r2SCAN+rVV10 gives neutral antisite Mn on the Al sublattice in tetragonal Mn-Au-Al compound MnAu₂Al (P4/mmm) (supercell of 32 atoms) (remark: not the ground state) a density of states within about 0.4 eV of the Fermi level of 0.384 states/eV per atom, a spin polarisation near the Fermi level of -24.61 %, a net spin moment of the cell of 38.18 μB and a largest spin moment on one atom of 4.276 μB.
PBEsol predicts that a slab cut parallel to the (100) plane of barium iron silicide BaFeSi₃ (thickness: approx. 8 Å, indexing: ordered cell, substitution: Co for outermost Fe) has a theoretical band gap of 0.0 eV.
PET-OMat-S (machine-learned potential) gives rhombohedral Fe-Pt compound Fe₇Pt₆ (R3̄m) a shear modulus (Hill average) of 73.86 GPa, a Young's modulus (Hill average) of 198.5 GPa, an elastic constant C11 of 299.2 GPa, an elastic constant C12 of 146.3 GPa, an elastic constant C13 of 149.2 GPa and an elastic constant C33 of 455.4 GPa.
HSE06 gives Na incorporated on the Ba sublattice (site 1 of 3) in hexagonal perovskite Ba₅O₁₅Ta₄ (1/5 substitution) (remark: doubtful: the k-mesh, or the interpolation on it, may be too coarse) a theoretical widest gap near the Fermi level of 4.076 eV. In the lab, undoped Ba5O15Ta4 (layered perovskite type, P-3m1) shows a band gap of 3.9 eV (powder).
LDA (VWN) gives a neutral vacant Ir site (next to 8 Ir and 4 Rh) in tetragonal Ir-Rh compound Ir₃Rh₂ (I4/mmm) (supercell of 25 atoms) a density of states within about 0.4 eV of the Fermi level of 1.124 states/eV per atom.
SevenNet-0+D3(BJ) (machine-learned potential) gives monoclinic ordered HMg₀.₅Hg₀.₅OF (Pm) a shear modulus (Hill average) of 21.60 GPa, a Young's modulus (Hill average) of 59.32 GPa, a highest zone-centre vibration of the computed cell of 3472 cm⁻¹, a Poisson's ratio (Hill average) of 0.373, a longitudinal speed of sound in a polycrystal of 4.311 km/s and a transverse speed of sound in a polycrystal of 1.940 km/s.
rev-vdW-DF2 gives Ge incorporated on the Al sublattice in D03 AlCu₃ (1/8 substitution) a density of states within about 0.4 eV of the Fermi level of 0.272 states/eV per atom.
PBEsol gives a (001)-oriented surface of monoclinic AlNbO₄ (t_film = 18.5 Å) an ionization energy of 6.9 eV.
r2SCAN+rVV10+SOC gives the (001) surface of Rh5CuAl6 (Immm) (19.1 Å film) a work function of 4.9 eV.
HSE06 predicts that Si substituting for In in InPS2Se2 (P1) (1 in 6) has a theoretical widest gap near the Fermi level of 1.912 eV and a theoretical gap between filled and empty levels of 0.000 eV.
r2SCAN+rVV10 predicts that Te incorporated on the S sublattice in trigonal CrO₈RbS₂ (P3̄) (1/6 substitution) has a net spin moment of the cell of 9 μB and a largest spin moment on one atom of 2.531 μB.
PBEsol gives the neutral Br self-interstitial in tetragonal Br₂I₄PtRb₂ (I4/mmm) (supercell of 36 atoms) (remark: doubtful: the moment doesn't fit the electron count, so bands are partly filled on this k-mesh) a theoretical gap between filled and empty levels of 0.000 eV.
PBEsol predicts that As substituting for Te (site 3 of 5) in triclinic IrTe2 (P-1) (1 in 30) has a substitution energy of 0.3 eV.
HISS predicts that C incorporated on the N sublattice (site 2 of 4) in rhombohedral ordered Ga₁.₂₅Al₀.₇₅NP (R3m) (1/12 substitution) (remark: doubtful) has a net spin moment of the cell of 0.000 μB and a largest spin moment on one atom of 0.106 μB.
PET-OMat-S (machine-learned potential) predicts that trigonal GeNi₃PdSi (P3m1) has a formation energy of -0.4 eV/atom.
HSE06 gives monoclinic Ag₂SiTe₃ (Cm) a theoretical widest gap near the Fermi level of 1.298 eV and a theoretical gap between filled and empty levels of 1.298 eV.
PBEsol gives the (11-20) surface of HgSbP (P3m1) (5.8 Å film) a mean distance to the nearest neighbour of 2.670 Å, a distance between the film's outermost nuclei of 5.680 Å and a shortest distance between two atoms of 2.529 Å.
PBEsol gives the (100) surface of NaMg2InSe4 (I-42m) (9.4 Å film) a theoretical smallest direct gap of 1.401 eV.
HSE06 predicts that Pb substituting for Si (site 1 of 2) in two-layer pseudowollastonite (CaSiO3) (C2/c) (1 in 6) has a lattice constant a of 11.96 Å, a lattice constant b of 6.866 Å, a lattice constant c of 10.77 Å, a mean distance from the doped site to its 4 nearest neighbours of 2.026 Å and a change in volume per atom of 3.317 %.
HSE06 predicts that orthorhombic FLa₄P₃ (Cmmm) has a density of states within about 0.4 eV of the Fermi level of 0.331 states/eV per atom.
HSE06 predicts that a (101)-oriented surface of tetragonal La-Y-Ga compound La₄YGa₅ (P4/mmm) (t_film = 3.6 Å) has a theoretical band gap of 0.0 eV.
HSEsol predicts that Sc incorporated on the Pd sublattice in cubic palladium selenide PdSe₂ (Pa3̄) (1/8 substitution) has a density of states within about 0.4 eV of the Fermi level of 0.435 states/eV per atom.
r2SCAN+rVV10 predicts that Pd substituting for Ir in Nb2Ir2GaBi (Fdd2) (1 in 8) (remark: doubtful: it includes the strain energy of another functional's geometry) has a substitution energy of 1.3 eV.
r2SCAN+SOC predicts that a (101̄0)-oriented surface of hexagonal Ba-Pd-Ga compound BaPd₂Ga (P6₃/mmc) (t_film = 7.6 Å) has a surface energy of 1.1 J/m2.
LDA gives a (100)-oriented surface of tetragonal La-Hf-Ir compound LaHf₂Ir₂ (I4/mmm) (t_film = 4.5 Å) a theoretical band gap of 0.0 eV.
HSEsol predicts that a slab cut parallel to the (100) plane of Nb-Pd compound NbPd (thickness: approx. 9 Å, indexing: ordered cell, substitution: Hf for outermost Nb) has a density of states within about 0.2 eV of the Fermi level of 0.508 states/eV per atom.
WC gives cubic PoSe₃ (Im3̄m) a volume of 26 Å³/atom.
HSE06 gives Al incorporated on the Sn sublattice in cubic Cu-Sn-Bi compound CuSnBi (F4̄3m) (1/8 substitution) (remark: doubtful: it includes the strain energy of another functional's geometry) a substitution energy of 0.2 eV.
r²SCAN predicts that Pd4AuZn5 (P4/mmm) has a formation energy of -0.5 eV/atom.
LDA gives Ca2MgInO (P4/mmm) a volume of 19 Å³/atom.
LDA+U gives a (110)-oriented surface of cubic cesium sodium chromium fluoride Cs₂NaCrF₆ (Fm3̄m) (t_film = 9.2 Å) (remark: doubtful: it includes the strain energy of another functional's geometry) a surface energy of 0.6 J/m2.
AM05 gives a (100)-oriented surface of orthorhombic cesium sodium platinum arsenide CsNaPtAs₂ (Cmcm) (t_film = 13.6 Å) a theoretical band gap of 0.6 eV.